Simulation summary

r2SCAN+rVV10 predicts that the band of the rock of CH3 bonded to Si (the highest in wavenumber of 3 such; 3 modes per cell) at the reacting site after the step SiMe3(NMe2) → SiMe3* + NMe2* on bare α-quartz SiO2(0001), closed by siloxane bridges (1.4 nm² cell) (remark: such values missed their lab check in r2SCAN+rVV10; the product may have lower forms) has a harmonic wavenumber of the band's lowest mode of 853 cm-1, a harmonic wavenumber of the band's highest mode of 876 cm-1, a harmonic wavenumber (as seen by a field normal to the surface) of 875 cm-1 and a harmonic wavenumber (as seen by a field parallel to the surface) of 856 cm-1.